At the PBEsol level, Ta2CrFe3 (space group R-3m, rhombohedral) shows a density of states within about 0.4 eV of the Fermi level of 1.286 states/eV per atom, a spin polarisation near the Fermi level of -8.94 % and a largest spin moment on one atom of 0.448 μB.